Simulation summary

According to DFT (r2SCAN), a H–Ti defect pair (Hᵢ–Ti_{Hf}) in ferroelectric orthorhombic hafnium(IV) oxide (charge +1, C1 symmetry, atom: the defect's H, with 1 O, 1 Ti and 1 Hf as neighbours) has a H···O distance to the nearest acceptor that the O–H bond points toward of 1.81 Å, an O···O separation in the O–H···O contact with the nearest acceptor that the bond faces of 2.62 Å and an O–H···O bond angle for the closest acceptor that O–H points towards of 138 °.

At the PBEsol at r2SCAN's lattice level, a H–N defect pair (Hᵢ–N_{O}) in cubic yttrium sesquioxide [Ia3̄, cubic] (charge 0, C1 symmetry) shows a H···O distance from the defect H atom to the nearest acceptor it points toward of 2.158 Å and a length of the defect's N-H bond of 1.047 Å.